Formula  Space group  Case  Method  Energy relative to the unstrained cell [meV/atom]  Mean in-plane stress, positive in tension [GPa]
S  P3$_1$21, No. 152  +1.5% (0001) biaxial strain  r²SCAN+D4  0.393  0.239
Al$_2$Ta$_3$Ti$_3$C$_4$  P$\bar{3}$m1, No. 164  biaxially strained by +2.4% in the (0001) plane, cell otherwise fixed  MACE-MPA-0 (machine-learned potential)  21.32  10.32